Simulation summary

Task: estimate the HSE06 on r²SCAN geometries result for an O atom (bonded to 1 In, 1 Ga and 1 Zn; 2.49 Å from the defect) at an O vacancy holding one H (charge +1; as H on metal; the missing O was bonded to 2 In, 1 Ga and 1 Zn; nearest metals Zn at 2.1 Å, Ga at 2.2 Å, In at 2.6 Å, In at 2.7 Å and Ga at 3.3 Å) in amorphous InGaZnO4 of low density (4.75 g/cm³) (remark: such values missed their lab check; a learned potential made the glass; the sign means little, as η is near 1).
Answer: electric quadrupole coupling constant C_Q of the O-17 nucleus 4.88 MHz